Computed values

Crystal & Space group & Case & Functional & Result \\
\hline
N$_{3}$Ti$_{2}$Y & P$\bar{3}$m1 & at the lattice parameters of YHf$_{2}$N$_{3}$ & AM05 & D(E) averaged from about 0.2 eV below to about 0.2 eV above E$_{F}$ 0.407 states/eV per atom \\
Nb3ZrTi2N6 & P4/mmm & - & hybrid DFT (HSE06) & heat of formation -1.42 eV per atom \\